| Compound | Space group | Functional | Remark | Mixing enthalpy with respect to P42/mmc NiO and P42/mmc NiSe [meV atom⁻¹] |
|---|---|---|---|---|
| Ni4SeO3 | I-42m | hybrid DFT (HSE06) | - | 253.2 |
| Ni4Se3O | I-42m | PET-MAD-S 1.6 (machine-learned potential) | doubtful: the cell and its end members may not have kept one structure | 169.6 |